Task: estimate the DFT (r2SCAN) result for the point defect Cr_Mn in Sr2MnTe2F2 (P-4m2) (1 in 4).
Answer: unit cell dimension a 4.239 Å, c lattice constant 9.583 Å, avg. dopant–NN distance (4 neighbors) 2.723 Å and change in average atomic volume 0.053 %

Task: estimate the DFT (r2SCAN) result for the point defect Mn_Fe in silver iron fluoride AgFeF4 (Cmcm) (1 in 6) (remark: not the ground state).
Answer: unit cell dimension a 3.902 Å, b-axis lattice constant 11.18 Å, c lattice constant 7.535 Å, avg. dopant–NN distance (6 neighbors) 1.936 Å and change in average atomic volume -0.040 %

Q: What does DFT (r2SCAN) give for BaCu2In (R-3m)?
A: The unit cell dimension a is 4.518 Å and the c lattice constant is 17.06 Å.

Task: estimate the DFT-PBEsol result for a (010) film of Cd2HgTe3 (about 14 Å thick ({110} on the underlying cubic axes)).
Answer: unit cell dimension a 4.600 Å, b-axis lattice constant 6.487 Å, average nearest-neighbor distance 2.774 Å and thickness t measured between outermost atomic centres 11.98 Å